First-principles data

Crystal	Space group	Case	Functional	Remark	Result
a-InGaZnO4 (cooling rate 270 K/ps)	-	metal atom (of those within 4 Å) whose 1s level changes most at interstitial H (charge +1)	HSE06 ΔSCF on r2SCAN geometries	not checked against measurements; a learned potential made the glass; without the cell's charged background, about 0.2 eV higher per unit of positive charge; most sites include a lasting rearrangement of the glass	ΔE_B(In 3d) relative to the In average in the defect-free film (mean of 9 sites where the atom is In) 0.28 eV; In 3d CLS (min. of 9 In sites, site BE minus average In BE in the defect-free film) -0.07 eV; ΔBE(In 3d) relative to the In mean in the defect-free film (max of 9 In sites) 0.81 eV; average In 3d chemical shift for indium bonded to 5 O (4 sites, relative to the mean indium binding energy in the defect-free film) 0.42 eV
amorphous indium-gallium oxide (1:1 In:Ga)	-	In atom (neighbours O at 2.05, 2.08, 2.16, 2.26 and 2.35 Å; nearest metal In at 3.18 Å; 2.38 Å from the defect) at an O vacancy (charge +2; the missing O was bonded to 2 In and 1 Ga; nearest metals In at 2.3 Å, In at 2.4 Å, Ga at 3.3 Å, In at 3.4 Å and In at 3.6 Å)	HSE06 ΔSCF on r2SCAN geometries	not checked against measurements; a learned potential made the glass; without the cell's charged background, about 0.2 eV higher per unit of positive charge	In 3d core-level shift (CLS) from the mean In binding energy in the pristine film 0.76 eV
amorphous In-Ga-Zn oxide (In:Ga:Zn = 1:1:2)	-	metal with a share of the trapped electrons at interstitial H (charge -1; with two electrons trapped on metals)	r2SCAN ΔSCF	not checked against measurements; a learned potential made the glass; without the cell's charged background, about 0.2 eV higher per unit of positive charge; most sites may ionize in a larger cell; some sites aren't minima in HSE06; most sites include a lasting rearrangement of the glass; most sites are probably less stable than at charge +1	ΔE_B(In 3d) relative to the In average in the defect-free film (mean of 29 sites where the atom is In) -0.51 eV; In 3d CLS (min. of 29 In sites, site BE minus average In BE in the defect-free film) -1.18 eV; ΔBE(In 3d) relative to the In mean in the defect-free film (max of 29 In sites) 0.01 eV; average In 3d chemical shift for indium bonded to 3 O (9 sites, relative to the mean indium binding energy in the defect-free film) -0.41 eV; average In 3d chemical shift for indium bonded to 4 O (14 sites, relative to the mean indium binding energy in the defect-free film) -0.51 eV; average In 3d chemical shift for indium bonded to 5 O (5 sites, relative to the mean indium binding energy in the defect-free film) -0.63 eV
amorphous indium-gallium oxide (2:1 In:Ga)	-	In atom (neighbours O at 2.11, 2.11, 2.15, 2.21 and 2.55 Å; H at 1.79 Å; nearest metal Ga at 3.10 Å; 1.79 Å from the defect) at interstitial H (charge -1; as H on metal; nearest metals In at 1.8 Å, In at 1.8 Å, Ga at 3.0 Å, Ga at 3.1 Å and In at 3.3 Å)	HSE06 ΔSCF on r2SCAN geometries	not checked against measurements; a learned potential made the glass; usually not the lowest form at this charge; without the cell's charged background, about 0.2 eV higher per unit of positive charge	In 3d core-level shift (CLS) from the mean In binding energy in the pristine film -0.26 eV
amorphous indium-gallium oxide (3:1 In:Ga)	-	In atom (neighbours O at 2.05, 2.08, 2.11, 2.12 and 2.24 Å; nearest metal Ga at 3.15 Å), defect-free, quenched sample 7	LAK ΔSCF on r2SCAN geometries	not checked against measurements; a learned potential made the glass	In 3d core-level shift (CLS) from the mean In binding energy in the pristine film -0.19 eV
amorphous phase of In-Ga-Zn-O with 3:2:1 cation stoichiometry	-	In atom (with a share of the trapped electrons; neighbours O at 2.15, 2.18 and 2.33 Å; nearest metal In at 3.02 Å; 4.11 Å from the defect) at an O vacancy holding one H (charge -1; as H on metal; the missing O was bonded to 1 In, 1 Ga and 2 Zn; nearest metals Ga at 1.8 Å, Zn at 2.1 Å, In at 2.4 Å, Zn at 2.7 Å and Ga at 3.2 Å)	r2SCAN ΔSCF	not checked against measurements; a learned potential made the glass; it may ionize in a larger cell; metals trap two of the electrons, and in HSE06 such forms are almost never as stable as charge +1; without the cell's charged background, about 0.2 eV higher per unit of positive charge	In 3d core-level shift (CLS) from the mean In binding energy in the pristine film -0.72 eV
amorphous In-Ga oxide (In:Ga = 1:2)	-	In atom (neighbours O at 2.01, 2.05, 2.10, 2.20, 2.23 and 2.59 Å; nearest metal In at 3.07 Å), defect-free, quenched sample 3	r2SCAN ΔSCF	not checked against measurements; a learned potential made the glass	In 3d core-level shift (CLS) from the mean In binding energy in the pristine film 0.06 eV
amorphous form of In2O3	-	In atom (neighbours O at 2.09, 2.13, 2.16 and 2.19 Å; H at 1.84 Å; nearest metal In at 3.19 Å; 1.84 Å from the defect) at an O vacancy with one H 2.5 Å away (charge -1; as H on metal; the missing O was bonded to 3 In; the metals nearest to the vacant site are In at 1.7 Å, In at 2.0 Å, In at 2.5 Å, In at 3.3 Å and In at 4.0 Å)	HSE06 ΔSCF on r2SCAN geometries	not checked against measurements; a learned potential made the glass; it may ionize in a larger cell; metals trap two of the electrons, and in HSE06 such forms are almost never as stable as charge +1; without the cell's charged background, about 0.2 eV higher per unit of positive charge	In 3d core-level shift (CLS) from the mean In binding energy in the pristine film 0.04 eV
SiO2 on InGaZnO4 (both amorphous, model 2)	-	In atom (bonded to 4 O at 2.05 to 2.14 Å and 1 Cl at 2.55 Å; bonded to the added Cl; 1.4 Å into the amorphous InGaZnO4 from the interface) at an O vacancy with added Cl (charge +1; 0.4 Å into the amorphous SiO2 from the interface) in a stack	PBEsol ΔSCF on HSE06 geometries	atoms' shifts narrowly missed their lab check; one small model of the interface; includes a wider rearrangement of the stack	XPS binding-energy shift of In 3d from the same atom's defect-free value 0.54 eV; initial-state contribution to the In 3d core-level shift relative to the same atom without the defect 0.66 eV; In 3d ΔBE, final-state part (with defect minus without, same atom) -0.12 eV
amorphous indium-zinc oxide (2:1 In:Zn)	-	In atom (with a share of the trapped electrons; neighbours O at 2.12, 2.13, 2.16 and 2.47 Å; nearest metal In at 3.07 Å; 1.64 Å from the defect) at an O vacancy (charge 0; the missing O was bonded to 3 In; nearest metals In at 1.6 Å, In at 2.0 Å, In at 2.1 Å, Zn at 3.6 Å and Zn at 3.6 Å)	LAK ΔSCF on r2SCAN geometries	not checked against measurements; a learned potential made the glass	In 3d core-level shift (CLS) from the mean In binding energy in the pristine film -0.23 eV
amorphous indium-zinc oxide (1:2 In:Zn)	-	In atom (with a share of the trapped electrons; neighbours O at 2.10, 2.14 and 2.15 Å; nearest metal Zn at 2.64 Å; 2.72 Å from the defect) at interstitial H (charge -1; as a hydroxyl; nearest metals Zn at 2.2 Å, Zn at 2.4 Å, Zn at 2.5 Å, In at 2.7 Å and In at 2.7 Å)	LAK ΔSCF on r2SCAN geometries	not checked against measurements; a learned potential made the glass; metals trap two of the electrons, and in HSE06 such forms are almost never as stable as charge +1; includes a lasting rearrangement of the glass; without the cell's charged background, about 0.2 eV higher per unit of positive charge	In 3d core-level shift (CLS) from the mean In binding energy in the pristine film -0.02 eV
amorphous phase of In-Ga-Zn-O with 2:1:1 cation stoichiometry	-	In atom (with a share of the trapped electrons; neighbours O at 2.20, 2.20, 2.25, 2.29 and 2.37 Å; nearest metal In at 2.78 Å; 3.38 Å from the defect) at interstitial H (charge -1; as a hydroxyl; nearest metals In at 2.4 Å, Ga at 2.5 Å, In at 2.8 Å, In at 2.8 Å and In at 3.2 Å)	LAK ΔSCF on r2SCAN geometries	not checked against measurements; a learned potential made the glass; it may ionize in a larger cell; metals trap two of the electrons, and in HSE06 such forms are almost never as stable as charge +1; includes a lasting rearrangement of the glass; without the cell's charged background, about 0.2 eV higher per unit of positive charge	In 3d core-level shift (CLS) from the mean In binding energy in the pristine film -0.75 eV
amorphous HfO2 on amorphous InGa3Zn2O8	-	In atom (bonded to 4 O at 2.02 to 2.15 Å; 2.9 Å from the defect's centre; 2.5 Å into the amorphous InGa3Zn2O8 from the interface) at an O vacancy with added N (charge +4; spin moment 1 μB; at the interface) in a stack	r2SCAN ΔSCF on HSE06 geometries	atoms' shifts narrowly missed their lab check; one small model of the interface; the mean of any spin-split line; includes a wider rearrangement of the stack; atoms move off their sites	XPS binding-energy shift of In 3d from the same atom's defect-free value 0.65 eV
amorphous In-Ga-Zn oxide (In:Ga:Zn = 1:1:4)	-	In atom (with a share of the trapped electrons; neighbours O at 2.05, 2.13, 2.18 and 2.19 Å; nearest metal Zn at 2.84 Å; 6.68 Å from the defect) at interstitial H (charge -1; as a hydroxyl; nearest metals Zn at 2.5 Å, Zn at 2.5 Å, Zn at 2.5 Å, Zn at 2.8 Å and Ga at 3.2 Å)	r2SCAN ΔSCF	not checked against measurements; a learned potential made the glass; it may ionize in a larger cell; metals trap two of the electrons, and in HSE06 such forms are almost never as stable as charge +1; without the cell's charged background, about 0.2 eV higher per unit of positive charge	In 3d core-level shift (CLS) from the mean In binding energy in the pristine film -0.45 eV
amorphous phase of In-Ga-Zn-O with 3:1:1 cation stoichiometry	-	In atom (neighbours O at 2.14, 2.17, 2.23, 2.26 and 2.35 Å; H at 1.85 Å; nearest metal Zn at 3.11 Å; 1.85 Å from the defect) at interstitial H (charge -1; as H on metal; nearest metals In at 1.8 Å, In at 2.0 Å, Ga at 3.2 Å, Zn at 3.3 Å and Ga at 3.5 Å)	r2SCAN ΔSCF	not checked against measurements; a learned potential made the glass; usually not the lowest form at this charge; without the cell's charged background, about 0.2 eV higher per unit of positive charge	In 3d core-level shift (CLS) from the mean In binding energy in the pristine film -0.06 eV
amorphous phase of In-Ga-Zn-O with 5:1:3 cation stoichiometry	-	In atom (neighbours O at 2.06, 2.06, 2.06, 2.09 and 2.25 Å; nearest metal Ga at 3.05 Å), defect-free, quenched sample 6	r2SCAN ΔSCF	not checked against measurements; a learned potential made the glass	In 3d core-level shift (CLS) from the mean In binding energy in the pristine film -0.10 eV
amorphous indium-gallium oxide (1:5 In:Ga)	-	random atom, defect-free	LAK ΔSCF on r2SCAN geometries	not checked against measurements; a learned potential made the glass	average In 3d chemical shift from the mean indium binding energy in the defect-free film (16 sites) -0.01 eV; minimum ΔE_B(In 3d) over 16 sites, referenced to the mean for In in the defect-free film -0.51 eV; XPS binding-energy shift of In 3d from the indium average in the defect-free film (highest value among 16 sites) 0.39 eV; site-to-site variation (1σ) in the In 3d core-level shift across 16 sites 0.26 eV; average In 3d chemical shift for indium bonded to 5 O (5 sites, relative to the mean indium binding energy in the defect-free film) 0.13 eV; average In 3d chemical shift for indium bonded to 6 O (11 sites, relative to the mean indium binding energy in the defect-free film) -0.07 eV
amorphous indium-zinc oxide (1:1 In:Zn)	-	In atom (neighbours O at 2.12, 2.17, 2.19, 2.20, 2.22 and 2.36 Å; nearest metal Zn at 3.02 Å), defect-free, quenched sample 6	HSE06 ΔSCF on r2SCAN geometries	not checked against measurements; a learned potential made the glass	In 3d core-level shift (CLS) from the mean In binding energy in the pristine film -0.07 eV
amorphous Al2O3/amorphous InGaZn4O7 heterostructure	-	added In atom (bonded to 4 O at 2.01 to 2.09 Å; 0.9 Å into the amorphous Al2O3 from the interface) at In on Al's site (charge 0; 0.9 Å into the amorphous Al2O3 from the interface) in a stack	PBEsol ΔSCF on HSE06 geometries	atoms' shifts narrowly missed their lab check; one small model of the interface; includes this model's interface dipole	ΔBE(In 3d) vs. the interior mean of defect-free amorphous InGaZn4O7 0.25 eV; In 3d core-level shift in the initial-state approximation, relative to the average for atoms inside the amorphous InGaZn4O7 in the absence of the defect -0.05 eV; In 3d binding energy shift arising from final-state effects, relative to the average line inside the amorphous InGaZn4O7 in the absence of the defect 0.30 eV
amorphous In-Ga-Zn oxide (In:Ga:Zn = 4:1:1)	-	In atom (neighbours O at 2.11, 2.14, 2.15, 2.27 and 2.35 Å; H at 1.93 Å; nearest metal In at 3.19 Å; 1.93 Å from the defect) at an O vacancy holding one H (charge +1; as H on metal; the missing O was bonded to 4 In; nearest metals In at 2.1 Å, In at 2.2 Å, In at 2.3 Å, In at 2.8 Å and In at 3.8 Å)	r2SCAN ΔSCF	not checked against measurements; a learned potential made the glass; without the cell's charged background, about 0.2 eV higher per unit of positive charge	In 3d core-level shift (CLS) from the mean In binding energy in the pristine film 0.19 eV
amorphous indium-zinc oxide (5:1 In:Zn)	-	metal with a share of the trapped electrons at an O vacancy (charge 0)	LAK ΔSCF on r2SCAN geometries	not checked against measurements; a learned potential made the glass; most sites may ionize in a larger cell; some sites aren't minima in HSE06; some sites include a lasting rearrangement of the glass	average In 3d chemical shift for indium bonded to 5 O (7 sites, relative to the mean indium binding energy in the defect-free film) -0.34 eV
monoclinic hafnium oxide	#14	indium-sulfur pair (In(Hf)–S(O)), charge +3, on the O site with 4 Hf at 2.14 to 2.25 Å, atom: In with 6 O at 2.04 to 2.46 Å and 1 S at 2.59 Å, part of the defect	PBEsol ΔSCF on r2SCAN geometries	such values missed their lab check, which had only other elements	In 3d BE shift referenced to the indium-on-hafnium defect with charge -1 0.87 eV
cubic indium phosphide	#216	carbon-carbon pair (C(P)–C(P)), charge +2, atom: In with 1 C at 2.32 Å, 2 P at 2.62 Å and 1 In at 3.05 Å, 1.9 Å from the defect	HSE06 ΔSCF on r2SCAN geometries	such values missed their lab check, which had only other elements; one k-point can split like atoms by about 0.3 eV	In 3d XPS chemical shift relative to the defect-free host 0.61 eV
amorphous In-Ga-Zn oxide (In:Ga:Zn = 10:1:1)	-	In atom (neighbours O at 2.11, 2.24, 2.24, 2.33 and 2.38 Å; H at 1.76 Å; nearest metal Zn at 3.13 Å; 1.76 Å from the defect) at interstitial H (charge -1; as H on metal; nearest metals In at 1.8 Å, Zn at 2.7 Å, In at 2.9 Å, In at 3.3 Å and Ga at 3.3 Å)	HSE06 ΔSCF on r2SCAN geometries	not checked against measurements; a learned potential made the glass; the structure isn't a minimum in HSE06; usually not the lowest form at this charge; without the cell's charged background, about 0.2 eV higher per unit of positive charge	In 3d core-level shift (CLS) from the mean In binding energy in the pristine film -0.02 eV
amorphous phase of In-Ga-Zn-O with 2:3:1 cation stoichiometry	-	In atom (with a share of the trapped electrons; neighbours O at 2.21, 2.26, 2.50 and 2.52 Å; nearest metal In at 2.91 Å; 2.82 Å from the defect) at interstitial H (charge -1; as a hydroxyl; nearest metals Ga at 2.3 Å, Ga at 2.3 Å, Ga at 2.7 Å, In at 2.8 Å and In at 2.9 Å)	r2SCAN ΔSCF	not checked against measurements; a learned potential made the glass; metals trap two of the electrons, and in HSE06 such forms are almost never as stable as charge +1; without the cell's charged background, about 0.2 eV higher per unit of positive charge	In 3d core-level shift (CLS) from the mean In binding energy in the pristine film -0.29 eV
amorphous phase of In-Ga-Zn-O with 2:1:3 cation stoichiometry	-	In atom (with a share of the trapped electrons; neighbours O at 2.16, 2.17, 2.25, 2.26 and 2.61 Å; nearest metal Zn at 2.62 Å; 2.06 Å from the defect) at an O vacancy (charge 0; the missing O was bonded to 2 In and 1 Zn; nearest metals Zn at 1.3 Å, In at 2.1 Å, In at 2.2 Å, Ga at 2.9 Å and Ga at 3.0 Å)	r2SCAN ΔSCF	not checked against measurements; a learned potential made the glass	In 3d core-level shift (CLS) from the mean In binding energy in the pristine film -0.57 eV
amorphous phase of In-Ga-Zn-O with 5:1:6 cation stoichiometry	-	In atom (with a share of the trapped electrons; neighbours O at 2.10, 2.15, 2.18 and 2.58 Å; nearest metal Zn at 2.65 Å; 4.13 Å from the defect) at interstitial H (charge -1; as a hydroxyl; nearest metals Zn at 2.5 Å, Zn at 2.6 Å, Ga at 2.6 Å, Zn at 2.7 Å and Zn at 3.0 Å)	r2SCAN ΔSCF	not checked against measurements; a learned potential made the glass; it may ionize in a larger cell; metals trap two of the electrons, and in HSE06 such forms are almost never as stable as charge +1; includes a lasting rearrangement of the glass; without the cell's charged background, about 0.2 eV higher per unit of positive charge	In 3d core-level shift (CLS) from the mean In binding energy in the pristine film -0.22 eV
amorphous Al2O3/amorphous InGaZnO4 heterostructure	-	In atom (bonded to 5 O at 2.06 to 2.22 Å; 3.3 Å from the defect's centre; 1.3 Å into the amorphous InGaZnO4 from the interface) at an O vacancy with added S (charge +2; 0.7 Å into the amorphous InGaZnO4 from the interface) in a stack	r2SCAN ΔSCF on HSE06 geometries	atoms' shifts narrowly missed their lab check; one small model of the interface; includes a wider rearrangement of the stack; atoms move off their sites	ΔBE(In 3d) vs. the interior mean of defect-free amorphous InGaZnO4 0.79 eV